{"compound": "monoclinic HfO2", "system": "defect pair of a scandium atom occupying a hafnium lattice site and a magnesium atom occupying a hafnium lattice site (ScHf–MgHf), in its lowest form at each charge", "method": "DD-r2SCAN", "remark": "the supercell may bias an open shell's anisotropy; not checked against measurements", "P_min (q = 0), lowest principal value of the elastic dipole tensor P_ij (P > 0 for expansion) [eV]": -4.6, "intermediate eigenvalue of the elastic dipole tensor in charge state 0 (positive for lattice expansion) [eV]": 0.8, "largest principal value of the elastic dipole tensor in charge state 0 (positive for lattice expansion) [eV]": 6.0}
{"compound": "sapphire (Al2O3)", "system": "defect pair of a vacancy on the oxygen sublattice and a calcium atom occupying an aluminum lattice site (VO–CaAl), in its lowest form at each charge", "method": "DD-r2SCAN", "remark": "the supercell may bias an open shell's anisotropy; not checked against measurements", "P_min (q = 0), lowest principal value of the elastic dipole tensor P_ij (P > 0 for expansion) [eV]": 9.6, "intermediate eigenvalue of the elastic dipole tensor in charge state 0 (positive for lattice expansion) [eV]": 15.8, "largest principal value of the elastic dipole tensor in charge state 0 (positive for lattice expansion) [eV]": 19.9}